DFT results

Calculations on the neutral O vacancy (V_O) (4-fold site) in tetragonal ordered Zr0.75Ti0.25O2 in I-42m, no. 121 (supercell of 24 atoms) with DFT-PBEsol yield a largest displacement of a host atom of 0.234 Å.
Calculations on neutral interstitial Cd (Cd_i) in rhombohedral Cd2Sn2SSe3 in R3m, no. 160 (supercell of 32 atoms) with DFT (LDA) yield a largest displacement of a host atom of 0.942 Å.
Calculations on a neutral Cu interstitial defect (Cu_i) in tetragonal ordered Hf0.5Zr0.5O2 in P-4m2, no. 115 (supercell of 24 atoms) with DFT-PBEsol yield a largest displacement of a host atom of 0.205 Å.
With DFT-PBE, we obtain for a neutral O interstitial in K2TaNbO6 in Fm-3m (30-atom cell) a largest displacement of a host atom of 0.304 Å.
Calculations on neutral interstitial Ta (Ta_i) in monoclinic Ta5NbN3 in Cm, no. 8 (supercell of 27 atoms) with DFT-r2SCAN yield a largest displacement of a host atom of 1.794 Å.
Calculations on neutral interstitial C (C_i) in trigonal Zr6CN5 in P-3m1, no. 164 (supercell of 36 atoms) with DFT-r2SCAN yield a largest displacement of a host atom of 0.632 Å.
With PBE+D3(BJ), we obtain for neutral interstitial S (S_i) in hexagonal NbMo3S8 in P-6m2, no. 187 (supercell of 36 atoms) a largest displacement of a host atom of 1.554 Å.
With DFT-PBEsol, we obtain for a neutral H interstitial defect (H_i) in bixbyite diindium trioxide (supercell of 40 atoms) a largest displacement of a host atom of 0.358 Å.
Calculations on a neutral S interstitial in HfZrS4 in P2/m (24-atom cell) with r2SCAN+D3(BJ) yield a largest displacement of a host atom of 1.092 Å.
With DFT-r2SCAN, we obtain for a neutral F interstitial defect (F_i) in tetragonal Ga3AsSb2 in I-4m2, no. 119 (supercell of 30 atoms) a largest displacement of a host atom of 0.272 Å.
Calculations on a neutral Pt interstitial in PtGe2 in Pnnm (24-atom cell) with DFT-r2SCAN yield a largest displacement of a host atom of 0.569 Å.
Calculations on neutral interstitial S (S_i) in monoclinic MgCd2ZnS4 in Pm, no. 6 (-1.2% biaxial strain in the (001) plane ({10-10} of the parent hexagonal lattice), 32-atom supercell) with DFT-PBEsol yield a largest displacement of a host atom of 1.138 Å.
With DFT-PBEsol, we obtain for the neutral O vacancy (V_O) (site 8 of 8) in monoclinic Cd3Al2SnO8 in Cm, no. 8 (supercell of 28 atoms) a largest displacement of a host atom of 0.337 Å.
With DFT-PBE, we obtain for a neutral C interstitial defect (C_i) in hexagonal CaGa2 in P6_3/mmc, no. 194 (supercell of 24 atoms) a largest displacement of a host atom of 0.797 Å.
With DFT-r2SCAN, we obtain for neutral interstitial Al (Al_i) in triclinic Al5PAs3Sb in P1, no. 1 (supercell of 30 atoms) a largest displacement of a host atom of 0.206 Å.
With DFT-PBE, we obtain for a neutral Li interstitial defect (Li_i) in rhombohedral ordered Sc0.8Al0.2N in R-3m, no. 166 (supercell of 40 atoms) a largest displacement of a host atom of 0.263 Å.
Calculations on a neutral H interstitial in wurtzite MgO in P63mc (48-atom cell) with DFT-PBEsol yield a largest displacement of a host atom of 0.816 Å.
With rev-vdW-DF2, we obtain for a neutral Cu interstitial in 2H-PbI2 in P-3m1 (under -3% of biaxial strain in the (0001) plane, 27-atom cell) a largest displacement of a host atom of 0.391 Å.
Calculations on neutral interstitial In (In_i) in rhombohedral InAlSn2O6 in R3, no. 146 (supercell of 40 atoms) with DFT-PBEsol yield a largest displacement of a host atom of 0.824 Å.
Calculations on a neutral Li interstitial defect (Li_i) in orthorhombic K2GeAs2 in Ibam, no. 72 (supercell of 30 atoms) with DFT-PBEsol yield a largest displacement of a host atom of 0.488 Å.
With DFT-r2SCAN, we obtain for a neutral Li interstitial defect (Li_i) in α-cristobalite silicon(IV) oxide (supercell of 24 atoms) a largest displacement of a host atom of 0.174 Å.
Calculations on neutral interstitial Cd (Cd_i) in trigonal ordered Cd0.5Zn0.5O in P3m1, no. 156 (supercell of 36 atoms) with DFT-PBEsol yield a largest displacement of a host atom of 2.171 Å.
With DFT-PBEsol, we obtain for a neutral O vacancy (2-fold site) in NaH6Al3Se2O14 in R-3m (26-atom cell) a largest displacement of a host atom of 0.282 Å.
Calculations on a neutral H interstitial in Mo2STe3 in P3m1 (24-atom cell) with rev-vdW-DF2 yield a largest displacement of a host atom of 0.076 Å.